DFT results

B₄N₃P (P-6m2) by PBE+D3(BJ) => formation enthalpy -0.23 eV/atom
Y₃Sc₂AlN₆ (Cm), (100) biaxial strain, ε = +1.6% by PBEsol => total energy per atom referenced to zero strain 7.074 meV/atom, average in-plane stress (tensile positive) 5.632 GPa
cobalt ferrite (Fd-3m), (001) biaxial strain, ε = -2% by PBE => electronic density of states near the Fermi level (within about 0.4 eV) 0.755 states/eV per atom, spin polarization near the Fermi level -94.48 %, largest local magnetic moment (spin contribution) 2.255 μB
CrGaBr₆, ultrathin sheet by HSE06 => conduction band minimum below the vacuum level 4.33 eV
ordered In₀.₅Ga₁.₅SbN₃ (P3m1), same cell size and shape as InGa₃Al₂N₆ by PBEsol => average nearest-neighbor distance 1.928 Å, average of the 4 shortest interatomic distances from the Sb site 2.125 Å
Si₂GeO₆ (C222), +2% biaxial strain parallel to (001), zero out-of-plane strain by PBE+D3(BJ) => effective mass of electrons 1.76 m_e
Bi2S3, sheet by PBEsol (remark: doubtful: two programs disagree under PBEsol) => directionally averaged hole effective mass (harmonic mean) 0.600 m_e
BaPbZr₂O₆ (Pmm2), (001) biaxial strain, ε = +2% by PW91 (remark: doubtful) => effective mass of electrons 0.69 m_e
rocksalt vanadium carbide (Fm-3m) by PET-MAD-S 1.6 (machine-learned potential) (remark: without LO-TO splitting) => highest phonon wavenumber at q = 0 (without LO–TO splitting) 509 1/cm
PbMgSSe (R3m) by PW91 => calculated bandgap energy 1.76 eV
Ta₄PtAl₁₁ (C222) by LDA => formation enthalpy -0.38 eV/atom
In2Ga2P3As (R3m), -1.5% uniaxial strain along [0001] by PBEsol => V/N 23.2 Å^3/atom
La₂RuAlO₆ (P4/mmm) by WC (remark: doubtful: it includes the strain energy of another functional's geometry) => formation enthalpy -2.92 eV/atom
NbMo₃C₂N₂ (P3m1), (0001) biaxial strain, ε = +2.4% by PBE => electronic density of states near the Fermi level (within about 0.2 eV) 0.303 states/eV per atom, total energy per atom referenced to zero strain 23.97 meV/atom, average in-plane stress (tensile positive) 14.55 GPa
ordered Sn₀.₂₅Ge₀.₂₅Si₀.₅O₂ (Imm2), under an applied pressure of 10 GPa by PBE => effective mass of electrons 0.33 m_e
Li₂VSe₂ (P-4m2), sheared by +2.25% between the [001] and [100] axes by PBEsol => average nearest-neighbor distance 2.523 Å, minimum first-shell coordination distance d_min of Se 2.503 Å, longest Se–X distance (X = first-shell neighbor) 2.609 Å